Computed values

Formula	Case	Theory	Remark	Result
second transition state in the aqueous cleavage of the Ge-Si bond of GeH2(SiH3)-SiH3 (a cluster model of SiGe) by water (helped by F⁻)	3 further explicit waters, etchant at 1 mol/L, direct path with no adduct; at this point: 2 H transfers	ωB97M-V/SMD//B3LYP-D4	-	intrinsic atomic orbital charge on the central Ge 0.63 e; intrinsic atomic orbital charge on the leaving Si -0.07 e
second intermediate in the aqueous cleavage of the Ge-Ge bond of GeH(OH)2-GeH3 (a cluster model of germanium) by OH⁻	3 further explicit waters, etchant at 1 mol/L, associative path; at this point: with the bond broken and a new group on the center	ωB97M-V/SMD//B3LYP-D4	-	intrinsic atomic orbital charge on the central Ge 1.48 e; intrinsic atomic orbital charge on the leaving Ge -0.39 e
the third transition state in the aqueous cleavage of the Ge-Ge bond of Ge(GeH3)(OH)2-GeH3 (a cluster model of germanium) by HF	3 further explicit waters, etchant at 1 mol/L, associative path; at this point: 2 H transfers	ωB97M-V/SMD//B3LYP-D4	-	intrinsic atomic orbital charge on the central Ge 1.36 e; intrinsic atomic orbital charge on the leaving Ge -0.13 e
fourth transition state in the aqueous oxidation of the Ge-Si bond of Ge(OH)2F-SiH3 (a cluster model of SiGe) by HO2⁻	3 further explicit waters, etchant at 1 mol/L, multistep oxidation; at this point: Si-O forms and 2 H transfers	ωB97M-V/SMD//B3LYP-D4	-	intrinsic atomic orbital charge on the central Ge 0.91 e; intrinsic atomic orbital charge on the leaving Si 1.00 e
second transition state in the aqueous oxidation of the Ge-Ge bond of GeF3-GeH3 (a cluster model of germanium) by H2O2	3 further explicit waters, etchant at 1 mol/L, multistep oxidation; at this point: Ge-O forms and 2 H transfers	ωB97M-V/SMD//B3LYP-D4	the vibrations don't confirm a saddle	intrinsic atomic orbital charge on the central Ge 1.02 e; intrinsic atomic orbital charge on the leaving Ge 0.81 e
intermediate in the aqueous oxidation of the Ge-Ge bond of GeH(SiH3)2-GeH3 (a cluster model of SiGe) by HO2⁻	3 further explicit waters, etchant at 1 mol/L, multistep oxidation; at this point: with the bond broken and nothing in its place	ωB97M-V/SMD//B3LYP-D4	-	intrinsic atomic orbital charge on the central Ge -0.53 e; intrinsic atomic orbital charge on the leaving Ge 0.81 e
intermediate in the aqueous cleavage of the Ge-Ge bond of GeH2(GeH3)-GeH3 (a cluster model of germanium) by OH⁻	3 further explicit waters, etchant at 1 mol/L, direct path with no adduct; at this point: with the bond broken and a new group on the center	ωB97M-V/SMD//B3LYP-D4	-	intrinsic atomic orbital charge on the central Ge 0.69 e; intrinsic atomic orbital charge on the leaving Ge -0.41 e; Ge-O Wiberg bond order (new bond) 0.73
the intermediate in the aqueous cleavage of the Ge-Si bond of GeH2(SiH3)-SiH3 (a cluster model of SiGe) by HO2⁻ (keeping its O-O bond)	3 further explicit waters, etchant at 1 mol/L, direct path with no adduct; at this point: with the bond broken and a new group on the center	ωB97M-V/SMD//B3LYP-D4	-	intrinsic atomic orbital charge on the central Ge 0.65 e; intrinsic atomic orbital charge on the leaving Si -0.23 e; Ge-O Wiberg bond order (new bond) 0.66
the fourth transition state in the aqueous cleavage of the Ge-Ge bond of GeF3-GeH3 (a cluster model of germanium) by F⁻	3 further explicit waters, etchant at 1 mol/L, associative path; at this point: 2 H transfers	ωB97M-V/SMD//B3LYP-D4	-	intrinsic atomic orbital charge on the central Ge 1.93 e; intrinsic atomic orbital charge on the leaving Ge -0.32 e
second transition state in the aqueous cleavage of the Ge-F bond of [GeF5-F]²⁻ by acid hydrolysis with H3O⁺	3 further explicit waters, etchant at 1 mol/L, dissociative path; at this point: Ge-O forms	ωB97M-V/SMD//B3LYP-D4	-	intrinsic atomic orbital charge on the central Ge 1.96 e; intrinsic atomic orbital charge on the leaving F -0.59 e; Ge-O Wiberg bond order (forming bond) 0.03
the second transition state in the aqueous oxidation of the Ge-Si bond of GeF3-SiH3 (a cluster model of SiGe) by peracetic acid	3 further explicit waters, etchant at 1 mol/L, multistep oxidation; at this point: 2 Ge-O bonds form, O-O breaks and 2 H transfers	ωB97M-V/SMD//B3LYP-D4	-	intrinsic atomic orbital charge on the central Ge 1.12 e; intrinsic atomic orbital charge on the leaving Si 1.03 e; Ge-O Wiberg bond order (forming bond) 0.28
third transition state in the aqueous oxidation of the Ge-Si bond of Ge(SiH3)2F-SiH3 (a cluster model of SiGe) by HO2⁻	3 further explicit waters, etchant at 1 mol/L, multistep oxidation; at this point: Ge-O forms and O-O breaks	ωB97M-V/SMD//B3LYP-D4	-	intrinsic atomic orbital charge on the central Ge 0.04 e; intrinsic atomic orbital charge on the leaving Si 1.02 e; Ge-O Wiberg bond order (forming bond) 0.15
INT2 structure on the aqueous-phase pathway for Ge–Si scission of Ge(SiH₃)(OH)₂-SiH₃ (a molecular model of SiGe) by the HF₂⁻ anion	no further explicit waters, etchant at 1 mol/L, associative path; at this point: with the bond broken and a new group on the center	ωB97M-V/SMD//B3LYP-D4	-	intrinsic atomic orbital charge on the central Ge 1.38 e; intrinsic atomic orbital charge on the leaving Si -0.25 e; Ge-F Wiberg bond order (new bond) 0.58
second transition state in the aqueous cleavage of the Ge-Ge bond of GeH3-GeH3 (a cluster model of germanium) by OH⁻	3 further explicit waters, etchant at 1 mol/L, direct path with no adduct; at this point: H transfer	ωB97M-V/SMD//B3LYP-D4	-	intrinsic atomic orbital charge on the central Ge 0.78 e; intrinsic atomic orbital charge on the leaving Ge -0.04 e
second intermediate in the aqueous cleavage of the Ge-Si bond of Ge(SiH3)(OH)2-SiH3 (a cluster model of SiGe) by water (helped by ethylenediamine)	3 further explicit waters, etchant at 1 mol/L, associative path; at this point: with the bond broken and a new group on the center	ωB97M-V/SMD//B3LYP-D4	-	intrinsic atomic orbital charge on the central Ge 1.30 e; intrinsic atomic orbital charge on the leaving Si -0.28 e
second intermediate in the aqueous cleavage of the Ge-Ge bond of Ge(OH)3-GeH3 (a cluster model of germanium) by HF2⁻	3 further explicit waters, etchant at 1 mol/L, associative path; at this point: with the bond broken and a new group on the center	ωB97M-V/SMD//B3LYP-D4	-	intrinsic atomic orbital charge on the central Ge 1.84 e; intrinsic atomic orbital charge on the leaving Ge -0.33 e; Ge-F Wiberg bond order (new bond) 0.63